SnLiRbF₆ (P312), neutral interstitial hydrogen, vs. pure elements, 27 atoms/cell | DFT-PBEsol | defect formation energy 1.35 eV
Zn₂CdMgTe₄ (R3m), neutral magnesium vacancy, vs. pure elements, 32 atoms/cell | DFT-PBEsol (remark: doubtful) | defect formation energy 3.32 eV
Pd5Au2Sb (I4/mmm), (100) surface, 8.2 Å film | DFT-HSE06 (remark: doubtful: it includes the strain energy of another functional's geometry) | surface energy 1.22 J/m2
ZnGa4Al5 (P2/m), (110) surface, 4.1 Å film | DFT-HSE06 (remark: doubtful: it includes the strain energy of another functional's geometry) | surface energy 0.70 J/m2